Simulation summary

When InNi$_{2}$Pd (P4/mmm, #123) (+2% biaxial strain in (001), no Poisson relaxation) is calculated with r2SCAN, the calculated band gap is 0.00 eV.
When MgLiAsO$_{4}$ (I$\bar{4}$, #82) is calculated with TM (remark: doubtful), the hole mass (harmonic mean over directions) is 4.011 m_e.
When PtZr$_{4}$Si$_{4}$ (C2/m, #12) is calculated with AM05 (remark: doubtful: it includes the strain energy of another functional's geometry), the formation energy is -1.10 eV/atom.
When TiPtNiHg (I-4m2) is calculated with BEEF-vdW, the volume is 15.9 Å³/atom.
When ZrCd$_{6}$O$_{8}$ (Fm$\bar{3}$m, #225) (under 2 GPa) is calculated with r2SCAN, the volume is 13.8 Å³/atom.
We ran r²SCAN0 on PtHfS$_{4}$ (P1, #1) and found that its calculated smallest direct gap is 2.623 eV.
We ran optPBE-vdW on Nb3V5Pt (Imm2) and found that its density of states within about 0.2 eV of the Fermi level is 0.996 states/eV per atom.
When VNi$_{2}$AgS$_{4}$ (P$\bar{4}$2m, #111) (under biaxial strain of +2% in the (001) plane) is calculated with MACE-MPA-0 (machine-learned potential), the volume is 21.6 Å³/atom.